DFT (PBEsol) predicts that trigonal Ni-Pd-Cu-Sn compound Ni2Pd4Cu3Sn3 in No. 156 (at 4 GPa) has a DOS within ~0.4 eV of EF of 0.466 states/eV per atom.

DFT (r2SCAN) gives orthorhombic Ti-Co-Ni-Al compound Ti2Co3NiAl10 in No. 38 (+1.6% uniaxial strain along [010], other dimensions held) a DOS within ~0.4 eV of EF of 0.431 states/eV per atom, a total energy per atom referenced to zero strain of 3.124 meV/atom and a tension-positive uniaxial stress of 4.394 GPa.

mBEEF gives tetragonal In2Cu2Rh4BC in No. 139 (+2.25% shear strain between [110] and [001]) a DOS within ~0.2 eV of EF of 0.298 states/eV per atom.

PET-OMat-S (machine-learned potential) predicts that cubic lutetium tin carbide (Lu3SnC) in No. 221 has a longitudinal sound velocity vl (polycrystalline) of 4.215 km s⁻¹, a S-wave velocity of the polycrystalline material of 2.591 km s⁻¹ and a θD from the mean sound velocity of 306.2 K.

rSCAN gives Cu2MnSiS3Se in Cm a highest spin moment of any atom of 4.364 μ_B.

revTPSS predicts that K4Cu2AsSb in Amm2 (-3% uniaxial strain along [100]) has a calculated Eg (direct) of 1.295 eV.

optB88-vdW gives trigonal gallium aluminum sulfide (Ga7AlS8) in No. 156 (remark: doubtful: it includes the strain energy of another functional's geometry) a ΔEf of -0.81 eV atom⁻¹.

DFT (r2SCAN) predicts that cubic calcium hexaboride in No. 221 has a Voigt–Reuss–Hill shear modulus of 92.86 GPa, a modulus of elasticity (Hill average) of 232.2 GPa, an elastic modulus C11 of 450.8 GPa, an elastic modulus C12 of 7.22 GPa, an elastic modulus C44 of 47.09 GPa and a Poisson's ratio (Hill) of 0.250. Measurements on it find a Young's modulus of 451.11 GPa (293 K).

rVV10 gives monoclinic nickel chloride in No. 14 (on the lattice of PdCl2) a bulk modulus of 14 GPa. Experiment gives unstrained NiCl2 (R-3m) a bulk modulus of 25.3 GPa.

DFT (r2SCAN) gives orthorhombic SnZn2K2Rb2Si in No. 38 an average electron effective mass of 1.15 m_e.

DFT (r2SCAN) gives tetragonal potassium oxopentachloromolybdate(V) in No. 107 (-3% uniaxial strain along [100], other dimensions held) a directional harmonic mean hole mass ⟨1/mh*⟩⁻¹ of 2.022 m_e, a highest spin moment of any atom of 0.876 μ_B, a total energy per atom referenced to zero strain of 2.709 meV/atom and a tension-positive uniaxial stress of -1.020 GPa.

DFT (r2SCAN) gives tetragonal Rh-Pt-Ag compound RhPt5Ag4 in No. 123 a calculated E_gap of 0.00 eV.